Calculated properties

alpha-Al2O3 (space group R-3c), Ga on Al's site next to Hf on Al's site, in its lowest form at each charge by DFT (r2SCAN) (remark: not checked against measurements) -> ε(-/+) − Ev 5.37 eV, pressure coefficient of ε(+1/-1) − EV 26 meV/GPa, rate of change with pressure of EC − ET for the (+1/-1) level 24 meV/GPa
HfZrO4 (space group P2_1, #4), Ta_Hf defect, ordered alloy by DD-RSH-CAM (remark: spin-orbit coupling matters here, and is left out; less sure for a partly filled d or f shell; this method missed its lab check) -> ε(4-/2-) − Ev 5.91 eV, Ec − ε(4-/2-) 0.81 eV
rhombohedral BaTiO3, Pd_Ba defect by hybrid DFT (HSE06) (remark: less sure for a partly filled d or f shell; the host's gap is unsure) -> ε(+/2+) − Ev 0.91 eV, Ec − ε(+/2+) 3.25 eV, ε(0/+) − Ev 1.23 eV, Ec − ε(0/+) 2.93 eV, ε(-/0) − Ev 2.72 eV, Ec − ε(-/0) 1.44 eV
wurtzite AlN, Hf_Al-V_N pair, μ_tot(q = +3) = 1 μB, μ_tot(q = +2) = 0 μB by DD-r2SCAN (remark: the pair isn't bound at some charges) -> ε(2+/3+) − Ev 1.04 eV, Ec − ε(2+/3+) 5.61 eV
O on N's site beside O on N's site in free-standing monolayer h-BN by r2SCAN+rVV10 + spin-orbit coupling (remark: such values missed their lab check) -> ε(+/2+) − Ev 0.31 eV, vacuum-referenced (+2/+1) charge transition level -5.73 eV, ε(0/+) − Ev 1.96 eV, vacuum-referenced (+1/0) charge transition level -4.08 eV, ε(-/0) − Ev 4.90 eV, vacuum-referenced (0/-1) charge transition level -1.14 eV
monoclinic Ga2O3, Li_Ga-Zn_Ga pair, lowest-energy configuration for each charge state by DD-r2SCAN (remark: not checked against measurements) -> ε(-/0) − Ev 2.34 eV, pressure coefficient of ε(0/-1) − EV -6 meV/GPa, rate of change with pressure of EC − ET for the (0/-1) level 51 meV/GPa
isolated Sn atom dissolved interstitially in an amorphous Si-rich SiN:H dielectric (H atomic fraction 13%), ensemble mean over amorphous models, lowest-energy site in each by HSE06 on r2SCAN geometries (remark: not checked against measurements; the glass is a bond-switching model) -> ε(0/2+) − Ev 0.96 eV
monoclinic HfO2, Si_Hf-W_Hf pair, μ_tot(q = +2) = 0 μB, μ_tot(q = +1) = 1 μB by HISS (remark: this method missed its lab check) -> ε(+/2+) − Ev 3.52 eV, Ec − ε(+/2+) 3.05 eV
Ga3AlP4 (space group P-43m), Re on Al's site, an ordered alloy by r2SCAN with HSE06 band edges (remark: spin-orbit coupling matters here, and is left out; less sure for a partly filled d or f shell) -> ε(0/+) − Ev 0.56 eV, Ec − ε(0/+) 1.73 eV, ε(-/0) − Ev 1.89 eV, Ec − ε(-/0) 0.40 eV
beta-Si3N4, Mg_Si-P_Si pair, lowest-energy configuration for each charge state by hybrid DFT (HSE06) (remark: not checked against measurements) -> ε(-/0) − Ev 0.90 eV, pressure coefficient of ε(0/-1) − EV -1 meV/GPa, rate of change with pressure of EC − ET for the (0/-1) level 15 meV/GPa
hexagonal La2O3 (space group P-3m1), C on La's site, net spin 1 μB at charge +2 and 0 μB at charge +1 by HISS (remark: the same atoms are lower as another defect; the host itself traps this carrier about as well; this method missed its lab check) -> ε(+/2+) − Ev 1.07 eV, Ec − ε(+/2+) 4.82 eV
zinc blende AlAs, Si_Al-V_Al pair, lowest-energy configuration for each charge state by hybrid DFT (HSE06) (remark: not checked against measurements) -> ε(2-/-) − Ev 1.11 eV, pressure coefficient of ε(-1/-2) − EV -7 meV/GPa, rate of change with pressure of EC − ET for the (-1/-2) level -15 meV/GPa
cubic CaF2, As_F defect by hybrid DFT (HSE06) (remark: a charge may not be stable; the host's gap may be too narrow) -> ε(3+/4+) − Ev 3.76 eV, Ec − ε(3+/4+) 5.68 eV, ε(2+/3+) − Ev 3.97 eV, Ec − ε(2+/3+) 5.47 eV
α-quartz SiO2, Al_Si-F_O pair, lowest-energy configuration for each charge state by DFT (r2SCAN) (remark: the pair may not be bound; its two charges lie on unlike sites or axes; not checked against measurements) -> ε(2-/0) − Ev 5.84 eV, pressure coefficient of ε(0/-2) − EV 7 meV/GPa, rate of change with pressure of EC − ET for the (0/-2) level 86 meV/GPa
rock-salt PbSe (space group Fm-3m), interstitial Cl by DD-RSH-CAM (remark: a lower state may be missing; the guest may have taken a host atom's site; spin-orbit coupling matters here, and is left out; this method missed its lab check) -> ε(-/+) − Ev 0.20 eV, Ec − ε(-/+) 0.34 eV
tetragonal GaAlSb2 (space group P-4m2, #115), Cr_Al defect, ordered alloy by hybrid DFT (HSE06) (remark: spin-orbit coupling matters here, and is left out; less sure for a partly filled d or f shell; a charge may not be stable; this method missed its lab check) -> ε(0/+) − Ev 0.02 eV, Ec − ε(0/+) 1.07 eV, ε(2-/-) − Ev 1.04 eV, Ec − ε(2-/-) 0.05 eV